Relaxed structures from a DFT study of amorphous Ru30Ta45C25; melt-quenched

They can include metastable forms, forms that only their symmetry keeps from distorting, and reference structures, such as a clean host or a free molecule. Many lattices were held, and may come from another functional. Learned potentials proposed many of the starting structures, and made any amorphous part.

A cell of the glass (35 C, 42 Ru and 63 Ta atoms), relaxed in PBEsol with its volume free:
140
Lattice="12.3624 0 0 0 12.3624 0 0 0 12.3624" pbc="T T T"
Ru 9.153 9.191 0.011
Ta 6.449 9.485 0.037
Ta 10.009 3.293 0.062
C 1.797 9.149 0.054
C 10.978 10.756 0.058
Ru 4.049 8.335 0.172
Ta 3.108 11.038 0.249
C 0.468 1.377 0.334
C 3.617 3.824 0.345
C 7.708 7.659 0.27
Ta 11.909 8.668 0.256
Ru 7.964 5.515 0.547
Ta 11.875 5.625 0.511
Ru 1.617 7.142 0.563
Ta 5.818 12.164 0.582
Ta 3.568 1.79 0.941
Ta 0.213 11.9 1.219
Ta 9.679 7.147 1.506
Ta 5.848 6.909 1.569
Ta 2.123 4.378 1.839
C 4.142 12.005 1.809
Ru 6.309 2.044 1.95
Ta 9.74 0.908 1.993
Ta 12.231 2.633 2.026
Ru 8.155 3.568 1.999
Ru 4.935 4.531 1.967
Ru 2.083 9.257 2.011
Ru 7.667 11.354 1.993
C 10.092 2.978 2.315
Ru 7.671 8.663 2.304
Ta 10.246 10.162 2.265
C 0.072 4.91 2.461
Ta 4.674 9.769 2.583
C 2.308 2.06 2.653
Ta 3.258 6.968 2.852
Ta 12.351 7.327 3.005
Ta 10.345 4.976 3.059
Ta 2.459 12.131 3.087
Ru 7.748 6.055 3.322
Ru 0.405 10.13 3.384
C 3.417 4.808 3.511
C 9.347 11.663 3.506
Ru 11.69 0.178 3.643
Ta 5.447 12.281 3.562
Ta 4.165 2.609 3.825
C 11.143 9.083 3.896
C 6.201 1.842 4.019
Ru 0.452 4.398 4.337
Ta 9.532 7.726 4.264
Ta 7.731 10.212 4.323
C 3.817 10.972 4.304
Ta 8.065 0.824 4.404
Ta 7.124 3.708 4.411
Ru 5.13 5.449 4.377
Ta 1.206 1.891 4.48
Ta 10.461 2.467 4.524
Ta 5.873 7.88 4.498
Ta 2.704 9.16 4.824
Ru 1.742 6.562 4.943
C 11.025 4.361 5.141
Ta 10.37 10.718 5.228
Ru 12.353 8.584 5.449
C 6.714 11.814 5.353
Ru 2.909 4.272 5.468
C 8.618 2.772 5.581
Ru 9.172 5.145 5.552
Ru 5.271 10.393 5.571
Ta 3.407 0.156 5.882
Ta 0.677 11.239 5.857
C 3.922 2.264 5.986
Ta 11.544 6.283 6.01
Ru 5.863 1.206 6.103
C 4.359 8.606 6.061
Ru 6.907 6.11 6.201
C 9.551 7.106 6.298
Ru 8.137 8.593 6.32
C 1.441 0.804 6.413
Ta 3.817 6.64 6.534
Ru 11.857 1.358 6.584
Ta 5.261 3.927 6.63
C 1.379 9.386 6.673
Ru 9.079 1.197 6.822
Ta 2.004 2.67 7.221
Ta 7.733 11.092 7.224
Ta 11.049 3.789 7.258
Ru 1.131 5.049 7.349
Ta 7.978 3.699 7.443
Ta 5.936 8.579 7.463
Ta 10.558 8.894 7.469
Ta 1.217 7.497 7.73
Ta 3.244 9.673 7.671
Ta 10.97 11.854 7.962
Ru 4.238 1.868 8.146
Ru 5 11.612 8.05
Ta 9.366 6.267 8.207
Ru 3.639 4.653 8.304
C 11.66 5.792 8.305
Ta 1.58 0.17 8.52
Ta 6.871 1.165 8.553
C 9.416 10.381 8.573
Ta 6.258 6.057 8.67
Ru 0.664 9.971 8.666
C 6.432 10.244 8.763
Ta 9.807 2.257 9.204
Ru 0.401 2.778 9.184
Ru 5.844 3.548 9.403
Ru 3.859 7.04 9.427
C 2.412 1.899 9.5
C 7.775 2.878 9.461
Ta 8.061 8.965 9.5
Ru 8.976 12.188 9.477
Ru 11.698 7.504 9.562
C 12.24 11.596 9.671
C 7.964 6.794 9.849
Ta 1.295 5.55 10.013
Ta 4.972 9.265 10.034
Ru 3.044 10.968 9.977
Ru 11.053 4.762 10.062
C 4.542 5.068 10.15
Ta 10.715 10.056 10.292
Ru 6.607 11.484 10.348
Ta 8.212 4.702 10.448
Ta 2.026 8.453 10.386
Ta 4.546 0.88 10.519
C 11.26 2.799 10.645
Ru 3.334 3.314 10.598
Ta 11.342 0.652 11.145
Ta 9.764 7.014 11.089
Ru 6.283 6.963 11.244
Ru 1.956 0.863 11.307
Ru 0.777 10.681 11.274
C 4.81 11.091 11.304
Ta 7.566 1.8 11.352
Ta 0.676 3.241 11.726
Ta 5.733 3.92 11.994
Ta 3.638 5.84 11.997
Ta 8.75 11.665 11.979
C 1.505 5.226 12.18
C 9.516 1.25 12.253
C 5.61 1.807 12.319

A cell of the glass (35 C, 42 Ru and 63 Ta atoms), relaxed in PBEsol with its volume free:
140
Lattice="12.3561 0 0 0 12.3561 0 0 0 12.3561" pbc="T T T"
Ta 10.933 10.716 0.148
Ru 0.997 12.068 0.135
Ru 3.442 2.6 0.251
Ru 9.86 5.365 0.374
Ru 8.437 12.347 0.466
Ta 2.391 7.533 0.72
C 3.616 5.689 0.888
Ta 5.439 8.866 0.877
Ta 10.599 7.787 0.958
Ta 8.28 9.56 1.061
C 4.658 10.795 1.078
Ta 7.302 6.626 1.23
C 8.427 1.952 1.262
Ta 3.528 0.188 1.423
Ta 6.211 1.724 1.445
Ta 0.884 2.534 1.441
Ru 5.203 4.447 1.388
Ru 7.787 3.991 1.454
Ta 1.09 10.091 1.639
Ta 0.032 5.433 1.718
C 0.265 7.787 1.812
Ta 10.276 2.798 2.116
Ru 4.526 6.901 2.354
Ta 6.294 11.43 2.441
Ta 11.134 0.062 2.482
Ta 2.736 4.607 2.468
Ru 1.171 0.441 2.918
C 4.955 0.763 2.942
Ta 9.457 5.462 2.94
Ru 8.471 0.909 2.976
C 2.492 11.355 2.954
Ru 9.158 8.137 3.055
Ta 3.836 9.817 3.058
Ru 9.107 10.842 3.208
Ta 1.852 7.732 3.33
Ru 6.602 8.579 3.291
Ta 11.365 9.341 3.308
Ru 4.512 2.779 3.351
C 12.142 1.941 3.484
Ta 6.399 5.246 3.617
C 7.78 6.837 3.67
Ru 11.635 6.816 3.709
C 3.277 6.165 3.884
Ru 1.865 2.724 4.064
C 9.81 3.586 4.082
Ru 7.862 3.269 4.199
Ta 11.911 3.938 4.395
Ta 3.464 0.325 4.56
Ta 6.328 1.089 4.578
Ru 1.438 5.517 4.633
Ta 1.211 10.63 4.573
Ru 10.361 1.667 4.767
C 2.715 9.11 4.805
C 5.745 3.176 4.954
Ta 4.302 7.655 5.055
Ta 6.21 10.478 5.119
Ta 3.952 4.642 5.225
Ta 10.819 11.289 5.277
C 5.663 5.899 5.484
Ru 8.768 9.494 5.467
Ru 8.42 12.221 5.52
Ta 9.832 7.144 5.573
Ta 0.57 1.074 5.668
Ru 9.487 4.579 5.817
C 2.683 1.912 5.858
Ta 6.999 7.482 5.878
Ta 1.164 8.128 5.98
C 5.009 12.334 5.99
C 1.986 11.769 6.174
Ru 11.914 5.891 6.304
Ta 3.645 10.36 6.313
Ta 6.933 4.367 6.491
C 5.39 8.958 6.463
Ru 11.335 9.055 6.69
Ta 4.666 2.284 6.765
Ta 1.797 3.503 6.881
C 8.417 6.124 6.968
Ru 2.291 6.298 6.957
Ta 8.847 2.342 7.129
Ru 11.464 3.207 7.105
Ru 4.891 5.964 7.32
Ta 6.585 0.045 7.42
Ru 10.809 0.673 7.412
C 8.743 0.281 7.554
C 3.745 4.112 7.614
Ta 0.356 11.145 7.562
Ta 2.966 0.383 7.836
C 6.583 2.547 7.824
Ta 9.593 10.718 7.841
C 11.8 4.95 8.007
Ru 9.08 8.101 7.993
Ta 6.731 9.675 7.966
Ta 4.07 8.278 8.113
Ru 1.429 8.984 8.38
Ta 9.75 5.264 8.519
Ru 0.623 1.445 8.556
Ta 7.081 6.489 8.796
Ta 0.112 6.814 8.79
Ta 5.463 4.218 9.091
Ru 7.878 3.411 9.246
Ta 2.964 5.561 9.254
Ru 4.529 10.874 9.312
C 4.943 6.619 9.372
C 10.432 7.147 9.393
C 7.664 8.444 9.504
C 6.644 11.539 9.54
Ta 5.67 1.267 9.614
Ru 10.616 2.364 9.633
Ta 3.098 2.768 9.565
Ta 0.369 3.98 9.599
C 2.913 9.624 9.596
Ta 8.614 0.626 9.707
Ru 1.641 11.341 9.815
Ta 11.118 9.126 9.855
Ru 11.305 12.034 9.897
C 1.192 5.939 10.353
Ta 5.681 8.612 10.404
Ru 2.475 7.806 10.532
Ta 8.404 10.265 10.573
C 7.378 1.986 10.711
C 3.971 4.249 10.828
Ru 3.412 0.556 10.891
Ta 8.948 7.348 10.874
Ta 0.903 1.683 11.051
Ru 7.551 5.287 11.277
C 9.786 12.06 11.306
Ru 0.694 9.561 11.436
Ta 5.883 3.265 11.552
Ta 4.825 6.176 11.568
Ta 8.973 2.938 11.683
C 9.787 9.08 11.747
C 4.022 8.218 11.784
Ta 3.273 10.276 11.763
Ta 6.019 11.568 11.816
Ta 2.076 4.686 11.94
Ru 0.193 6.774 11.859
C 6.878 9.488 11.874
C 5.016 1.223 12.04
Ru 11.696 3.796 12.026
Ru 10.975 1.153 12.273

A cell of the glass (35 C, 42 Ru and 63 Ta atoms), relaxed in PBEsol with its volume free:
140
Lattice="12.4082 0 0 0 12.4082 0 0 0 12.4082" pbc="T T T"
Ru 11.849 3.042 0.028
Ta 2.457 3.206 0.069
Ru 1.055 0.672 0.221
C 1.376 9.493 0.182
Ta 6.468 0.883 0.291
Ta 6.433 3.788 0.255
Ta 9.621 6.626 0.282
C 4.607 2.365 0.389
Ta 11.881 10.71 0.665
Ru 5.029 10.777 0.944
C 7.25 11.408 0.918
C 7.694 5.532 1.002
Ta 7.279 9.232 1.12
C 7.815 2.308 1.22
Ta 12.184 5.686 1.222
Ru 10.943 0.651 1.337
C 0.892 2.358 1.336
Ta 2.395 11.019 1.334
Ru 4.912 7.738 1.463
Ru 9.266 10.803 1.749
Ta 8.961 4.053 1.818
Ta 1.008 8.379 2.046
Ru 4.326 3.643 2.056
Ta 2.713 5.838 2.102
Ta 10.516 8.529 2.066
Ta 3.842 1.053 2.19
Ta 5.887 5.55 2.556
Ta 11.591 3.106 2.667
Ru 0.836 0.731 2.828
Ta 8.178 6.899 2.767
C 12.115 9.778 2.933
Ta 6.637 2.342 2.981
Ru 3.255 9.085 2.977
Ta 7.097 11.643 3.006
Ta 2.001 3.167 3.099
C 0.627 4.924 3.054
Ru 5.91 9.089 3.309
C 2.513 12.139 3.282
C 11.271 1.106 3.405
Ta 10.794 11.393 3.509
C 5.423 0.737 3.575
Ta 10.876 5.819 3.676
C 9.827 3.853 3.794
C 5.485 3.886 3.867
Ta 4.385 11.324 3.944
Ru 1.101 6.787 3.996
C 9.829 7.673 3.971
Ru 3.953 6.939 4.13
Ta 1.414 10.471 4.102
Ta 8.595 9.401 4.238
Ta 9.446 1.748 4.303
Ta 7.868 4.543 4.621
C 7.439 2.454 4.945
Ta 4.392 2.391 4.985
Ru 0.503 4.291 5.008
Ta 11.482 8.741 4.957
Ru 2.255 0.671 5.136
Ta 0.052 1.865 5.23
Ta 6.444 7.34 5.177
C 2.278 2.934 5.251
Ta 6.609 0.57 5.416
Ru 5.257 5.003 5.444
C 10.123 10.407 5.365
Ta 4.206 9.159 5.674
Ru 6.606 10.178 5.67
Ta 10.434 4.065 5.84
Ta 2.745 5.19 5.755
C 0.727 9.734 5.934
Ta 9.242 6.884 5.963
Ta 11.802 11.567 6.061
Ru 8.993 11.992 6.097
C 7.873 8.577 6.212
Ru 1.846 7.987 6.307
Ru 4.347 11.83 6.545
C 8.649 4.85 6.7
Ta 12.18 6.289 6.696
Ru 10.532 1.642 6.908
Ta 7.882 2.734 6.98
Ru 4.233 6.98 7.024
C 10.821 7.982 6.982
Ta 2.091 10.929 7.048
C 7.454 0.522 7.353
Ta 2.462 2.675 7.41
Ta 9.373 9.572 7.356
Ta 6.778 5.526 7.533
Ru 0.757 0.859 7.651
Ru 12.307 3.728 7.68
Ru 12.278 9.362 7.722
Ru 6.541 8.361 7.801
Ta 5.382 1.552 7.915
Ru 4.446 4.321 7.912
Ta 6.413 11.096 7.999
Ru 1.945 5.655 8.152
C 6.29 3.523 8.346
Ru 4.012 9.522 8.308
Ru 11.062 11.875 8.371
C 9.303 2.453 8.558
Ta 9.68 4.624 8.65
C 12.11 5.505 8.74
Ta 8.75 0.345 8.957
C 3.535 1.732 9.003
Ta 10.891 7.405 9.091
Ta 1.874 8.001 9.154
Ta 3.758 12.033 9.295
Ru 1.138 11.132 9.433
C 0.055 0.391 9.51
Ta 11.197 2.258 9.542
Ta 4.686 6.949 9.511
C 9.425 8.833 9.511
Ta 7.934 7.292 9.785
C 0.044 8.847 9.754
Ru 7.957 10.103 9.826
Ta 7.572 2.764 9.978
Ru 1.04 3.98 10.02
Ru 6.225 0.005 10.206
Ta 1.754 1.566 10.216
Ru 3.303 4.868 10.199
Ru 6.096 4.915 10.157
C 9.61 6.108 10.242
C 3.622 8.709 10.227
Ta 10.921 10.232 10.188
Ta 4.648 2.656 10.594
Ta 5.563 9.531 10.766
C 10.144 3.522 10.889
Ta 11.462 5.225 10.899
C 7.902 0.925 10.969
Ru 11.355 0.188 11.215
Ru 2.924 10.485 11.225
Ru 8.568 4.733 11.358
C 4.815 11.431 11.392
C 7.469 8.598 11.454
Ta 12.365 8.091 11.74
Ta 8.808 11.625 11.776
Ru 9.485 8.982 11.85
Ru 1.57 5.938 11.97
Ru 3.725 0.544 12.051
Ta 9.328 1.993 12.166
Ta 6.474 6.764 12.19
Ta 3.029 7.998 12.184
Ru 4.284 5.428 12.313
